{"formula": "Mg3ZnO4", "sg": "Pm-3m", "xc": "DFT-PBE", "formation enthalpy [eV per atom]": -2.33}
{"formula": "CdZnTe2", "sg": "P3m1", "case": "-1% biaxial strain in the (0001) plane", "xc": "PET-MAD-S 1.6 (machine-learned potential)", "remark": "without LO-TO splitting", "highest phonon wavenumber at q = 0 (without LO–TO splitting) [cm-1]": 177}